First-principles data

| compound | case | theory | net Bader charge of the adsorbate [e] | Δφ on adsorption [eV] | highest harmonic wavenumber of the adsorbate [cm-1] |
|---|---|---|---|---|---|
| N₂ on N(CH₃)₂-precovered Mo(110) (4.5 N(CH₃)₂/nm²) | cell cross-section 1.12 nm^2 | rev-vdW-DF2 | -1.44 | 0.12 | 1108 |